Computed values

1. ordered BeZn₀.₅Hg₀.₅S₂ (space group P4̄2m), +1% (001) biaxial strain: N12-SX frequency of the lowest Γ-point optical mode (negative values denote imaginary frequencies) 68.33 cm-1
2. Cu₂TlCsBr₃Cl (space group P1), under biaxial strain of +2.4% in the (001) plane, other dimensions fixed: PBEsol frequency of the lowest Γ-point optical mode (negative values denote imaginary frequencies) 19.73 cm-1, average ε_∞ 3.637, long-wavelength refractive index n_∞ averaged over polarisation directions 1.907
3. La3Bi6SbAs2 (space group C2/m), +0.5% biaxial strain in the (010) plane: r2SCAN frequency of the lowest Γ-point optical mode (negative values denote imaginary frequencies) 17.65 cm-1
4. TiRbFrCl₆ (space group F4̄3m), same cell size and shape as FrCsTiCl₆: HSE06 frequency of the lowest Γ-point optical mode (negative values denote imaginary frequencies) 27.77 cm-1
5. IrMoGe (space group F4̄3m): PBEsol frequency of the lowest Γ-point optical mode (negative values denote imaginary frequencies) 203.0 cm-1, λ_ep 0.538, average distance an electron travels between collisions at room temperature 3.780 nm
6. Nb₂V (space group Cmmm): r2SCAN frequency of the lowest Γ-point optical mode (negative values denote imaginary frequencies) 117.0 cm-1
7. Co2B (space group I4/mcm), +0.8% biaxial strain in the (001) plane: PBEsol frequency of the lowest Γ-point optical mode (negative values denote imaginary frequencies) 165.7 cm-1
8. CdNaCsTe₂ (space group I4̄m2): LDA frequency of the lowest Γ-point optical mode (negative values denote imaginary frequencies) 52.90 cm-1
9. ordered InP₀.₅As₀.₂₅Sb₀.₂₅ (space group P3m1): PBEsol frequency of the lowest Γ-point optical mode (negative values denote imaginary frequencies) 29.33 cm-1
10. lithium thiogallate (space group I4̄2d), same cell size and shape as LiInS₂: r2SCAN frequency of the lowest Γ-point optical mode (negative values denote imaginary frequencies) 125.2 cm-1, average ε_∞ 4.505, long-wavelength refractive index n_∞ averaged over polarisation directions 2.123, Δn (n_e − n_o) 0.129
11. Cu₃V₂ (space group I4/mmm): PBEsol frequency of the lowest Γ-point optical mode (negative values denote imaginary frequencies) 118.0 cm-1
12. Sc₆Mg₂O (space group Fm3̄m): r2SCAN frequency of the lowest Γ-point optical mode (negative values denote imaginary frequencies) 62.31 cm-1
13. AsNS₂F₆ (space group C2/m), at 1.5 GPa: r²SCAN+D3(BJ) frequency of the lowest Γ-point optical mode (negative values denote imaginary frequencies) 68.46 cm-1
14. Pd2NiIn4 (space group R-3m): PBEsol frequency of the lowest Γ-point optical mode (negative values denote imaginary frequencies) 74.09 cm-1
15. PtLaP (space group P6̄m2): PET-OMAD-S (machine-learned potential) frequency of the lowest Γ-point optical mode (negative values denote imaginary frequencies) 93.12 cm-1
16. K₂PF₅ (space group I4mm): r²SCAN+D3(BJ) frequency of the lowest Γ-point optical mode (negative values denote imaginary frequencies) 76.20 cm-1, average ε_∞ 2.133, long-wavelength refractive index n_∞ averaged over polarisation directions 1.460, Δn (n_e − n_o) -0.046
17. ordered In₀.₂₅Ga₀.₇₅As (space group R3m): LDA frequency of the lowest Γ-point optical mode (negative values denote imaginary frequencies) 39.75 cm-1
18. BiIn₂Ni₄Ti₄Sb (space group I4̄): PET-OMat-S+D3(BJ) (machine-learned potential) frequency of the lowest Γ-point optical mode (negative values denote imaginary frequencies) 89.24 cm-1
19. GaHg₂AgTe₄ (space group I4̄2m): BEEF-vdW frequency of the lowest Γ-point optical mode (negative values denote imaginary frequencies) 16.93 cm-1
20. AlB2-type HfB2 (space group P6/mmm), +2.25% biaxial strain in the (10-10) plane, other dimensions held: r2SCAN frequency of the lowest Γ-point optical mode (negative values denote imaginary frequencies) 407.2 cm-1
21. calcium indate (space group Fd3̄m): r2SCAN frequency of the lowest Γ-point optical mode (negative values denote imaginary frequencies) 94.32 cm-1
22. YInSc₂N₄ (space group Cmmm): PBEsol frequency of the lowest Γ-point optical mode (negative values denote imaginary frequencies) 119.3 cm-1
23. Mo₂TaHf (space group P4/mmm): HSE06 frequency of the lowest Γ-point optical mode (negative values denote imaginary frequencies) 81.25 cm-1
24. AuY (space group Cmcm): HSE06 frequency of the lowest Γ-point optical mode (negative values denote imaginary frequencies) 71.42 cm-1
25. PdSrO₃ (space group C2/m), +1% (010) biaxial strain: PBEsol frequency of the lowest Γ-point optical mode (negative values denote imaginary frequencies) 56.02 cm-1, average ε_∞ 5.926, long-wavelength refractive index n_∞ averaged over polarisation directions 2.434
26. Mo₄Ta (space group R3̄m): MACE-MPA-0 (machine-learned potential) frequency of the lowest Γ-point optical mode (negative values denote imaginary frequencies) 169.3 cm-1
27. Os₂Se₅ (space group C2/m): PBEsol frequency of the lowest Γ-point optical mode (negative values denote imaginary frequencies) 54.14 cm-1
28. Ti2Ag (space group I4/mmm): HSE06 frequency of the lowest Γ-point optical mode (negative values denote imaginary frequencies) 129.0 cm-1
29. In3BP4 (space group R3m): PET-MAD-S 1.6 (machine-learned potential) frequency of the lowest Γ-point optical mode (negative values denote imaginary frequencies) 44.27 cm-1
30. SnIrNb₆ (space group Pm3̄): PET-MAD-S 1.6 (machine-learned potential) frequency of the lowest Γ-point optical mode (negative values denote imaginary frequencies) 86.80 cm-1
31. Ag₄Rh (space group I4/m), uniaxial strain ε = +2.4% along [001]: PET-OMat-S (machine-learned potential) frequency of the lowest Γ-point optical mode (negative values denote imaginary frequencies) 101.3 cm-1
32. Pt₂MoSe₄Te₂ (space group P3̄m1): r²SCAN+rVV10 frequency of the lowest Γ-point optical mode (negative values denote imaginary frequencies) 27.88 cm-1